| formula | symmetry | case | method | remark | result |
|---|---|---|---|---|---|
| tetragonal Ti$_3$Ru$_8$Al$_5$ | I4mm | neutral aluminum-site vacancy (site 5 of 5), 32 atoms/cell | HSE06 | - | DOS near E$_F$ (about ±0.4 eV) 0.581 states/eV per atom |
| monoclinic Sr$_5$SnSe$_6$ | C2/m | - | PBEsol | - | elastic Debye temperature θ$_D$ 256.5 K |
| YRuRh2C | P4/mmm | - | r2SCAN | doubtful: the average over energy may be far from the value at the Fermi level itself, and can even change the other way | DOS near E$_F$ (about ±0.4 eV) 0.528 states/eV per atom |
| zircon GdVO$_4$ | - | europium dopant on a gadolinium site, on 1 of 6 sublattice sites | PBEsol | - | substitution energy 1.65 eV |